Simulation summary

matlockite-type BaClF [P4/nmm]
functional: LDA
reciprocal of the direction-averaged inverse hole effective mass: 1.316 m₀

KO6ScZr2 [P4/mmm]
functional: r²SCAN
enthalpy of formation: -3.12 eV per atom

ordered SnS0.4Se0.4Te0.2 [R-3m]
functional: GGA-PBEsol
enthalpy of formation: -0.41 eV per atom

ordered Sc5Ge1.5Si1.5 [P-62m]
functional: MACE-MPA-0 (machine-learned potential)
lowest zone-center optical phonon frequency (negative if imaginary): 63.89 cm^-1